Calculated properties

HfTiBi (space group Pnma) was studied in r²SCAN, where its shortest Ti–Bi bond length equals 2.83 angstrom and its shortest Hf–Bi bond length equals 2.99 angstrom.